At the BLYP level, an In_Sb center in Pt₇Sb (space group Fm-3m) (25% In substitution) shows a DOS within ~0.4 eV of EF of 0.992 states/eV per atom.
At the r2SCAN level, K substituting for Cs in CsTlIn2I4 (space group P2/m) (1 in 4) shows a substitution energy of 0.01 eV.
According to r2SCAN, a Mg_Cr center in potassium chromium disulfide (space group R3m) (substituted fraction x = 1/7) has a cell spin magnetic moment of 17 Bohr magnetons and a maximum local spin moment of 2.920 Bohr magnetons.
At the HSE12 level, the (010) facet of InGa₃AlP₅ (space group Cm) (slab thickness = 3.9 Å) shows a calculated bandgap energy of 2.94 eV.
According to r2SCAN+rVV10, a neutral Ti_Zr center in ZrTi₃Fe₄ (space group P4/mmm) (32-atom simulation cell, with respect to the elemental phases) has a formation energy of -0.72 eV.
At the PBEsol level, Ru substituting for Sc in AlB2-type ScB2 (space group P6/mmm) (1 in 8) shows a DOS within ~0.4 eV of EF of 0.218 states/eV per atom.
According to PBEsol, a neutral Ti_Al center in Ti₂TaRu₄Al (space group R3m) (supercell of 32 atoms) has a DOS within ~0.4 eV of EF of 0.264 states/eV per atom.
According to HSE06, the (110) facet of MgCd₄O₅ (space group I4/mmm) (slab thickness = 6.9 Å) has a calculated Eg (direct) of 1.972 eV.
According to SevenNet-l3i5 (machine-learned potential), Au8Cu6InGa (space group Cmmm) (remark: doubtful: it relaxed to a cell whose proportions differ from the given one's by over 8%) has a polycrystalline transverse sound velocity of 1.152 km/s and an elastic Debye temperature θD of 155.1 K.
At the PET-OMat-S (machine-learned potential) level, a Ge_B center in CsBC₄N₄ (space group C2/c) (substituted fraction x = 1/4) shows a substitution energy of 3.32 eV.
At the r2SCAN level, an Al_Si center in Zr₅Si₃ (space group P-31m) (substituted fraction x = 1/18) shows a substitution energy of 1.24 eV.
According to SOGGA, a neutral Nb vacancy in Ba3YNb2O9 (space group P-3m1) (30-atom cell) has a DOS within ~0.4 eV of EF of 0.728 states/eV per atom.
At the rMS-RPBEl level, the (11-20) facet of η-Ti₃N₂ (slab thickness = 8.9 Å) (remark: doubtful: it includes the strain energy of another functional's geometry) shows a surface formation energy of 2.66 J/m2.
According to r2SCAN, a (010)-oriented film of MoRuNi (thickness: approx. 8 Å, indexing: ordered cell) has a calculated bandgap energy of 0.00 eV.
At the HSE06 level, an As_Sb center in LaAuSb (space group P6₃/mmc) (substituted fraction x = 1/12) shows a substitution energy of 0.03 eV.
According to PBEsol, an Ir_Cd center in chalcopyrite cadmium silicon arsenide (substituted fraction x = 1/10) has a calculated energy separation between the highest filled and lowest empty states of 0.000 eV.
According to AM05, MgV2O5 (space group Cmcm) has a maximum local spin moment of 0.989 Bohr magnetons.
According to r2SCAN, the (100) facet of Ti₂VC₃ (space group I4/mmm) (slab thickness = 7.5 Å) has a work function Φ of 4.02 eV.
At the r2SCAN level, the (10-10) facet of RhGe₄ (space group P3₁21) (slab thickness = 3.6 Å) shows a DOS within ~0.2 eV of EF of 0.420 states/eV per atom.
According to r2SCAN+D3(BJ)-ATM, a Ca_La center in pyrochlore lanthanum stannate (substituted fraction x = 1/8) has a substitution energy of 3.84 eV.
At the r2SCAN level, the (100) surface of W3Mo (space group P4/nmm) (9.4 Å film) shows a surface formation energy of 4.15 J/m2.
According to HSE06, the (110) surface of TiNbWAl (space group F-43m) (6.7 Å film) has a calculated bandgap energy of 0.00 eV.
According to HSE06, the (001) surface of EuMoO4 (space group I41/a) (11.5 Å film) has a valence band maximum below the vacuum level of 4.54 eV.
According to MS-B86bl, Ge substituting for Si in Sc2Co3Si (space group P63/mmc) (1 in 6) has a DOS within ~0.4 eV of EF of 0.927 states/eV per atom.
At the r2SCAN level, Fe4CoPdNi2 (space group I4mm) shows a lowest q = 0 optical phonon frequency ν_opt (minus sign if imaginary) of 108.9 cm^-1.
At the PBEsol level, the (110) surface of TiNi2Cu (space group P4/mmm) (6.4 Å film) shows a DOS within ~0.2 eV of EF of 0.488 states/eV per atom.
According to HISS, a 2D sheet of In₂SiS₂Se (space group P-1) (2-layer stack) has an EA of 2.83 eV.
According to PBEsol, Pb substituting for Ag in SrAgVO4 (space group P21/m) (1 in 4) has a substitution energy of -0.58 eV.
At the PET-OMAD-S (machine-learned potential) level, a Sn_As center (site 1 of 7) in InAl₇As₇Sb (space group Cm) (substituted fraction x = 1/21) shows a substitution energy of 1.96 eV.
At the PBEsol level, Ta substituting for Zr in Hf4ZrCu (space group P4/mmm) (1 in 4) shows a DOS within ~0.4 eV of EF of 1.031 states/eV per atom.
At the HSE06+D3(BJ) level, a 2D sheet of IrNiSe₄ (space group C2/m) (1 ML) shows a calculated bandgap energy of 0.00 eV.
At the MS1 level, a C_N center (3-fold site) in Hf₃N₂O₃ (space group Cmc2₁) (substituted fraction x = 1/8) (remark: doubtful: it includes the strain energy of another functional's geometry) shows a substitution energy of 4.45 eV.